r²SCAN predicts that a dangling bond on an In atom bonded to two P and one O, close to the interface of In-terminated InP(001) with HfO2 (1.0 Å into the InP from interface 2, the lower cation-terminated (001) face of InP against HfO2, Fermi level at the VBM of InP, against H2 molecules) (remark: one site in one model; not checked against measurements) has a formation energy from the H-passivated site (charge +1) of -1.42 eV.
HISS predicts that a dangling bond on an In atom bonded to two As and one O, close to the interface of In-terminated InAs(001) with Al2O3 (0.5 Å into the InAs from interface 2, the lower cation-terminated (001) face of InAs against Al2O3, Fermi level at the VBM of InAs, against H2 molecules) (remark: one site in one model; a charge may be bound only by the small cell; not checked against measurements) has a formation energy from the H-passivated site (charge -1) of 1.92 eV.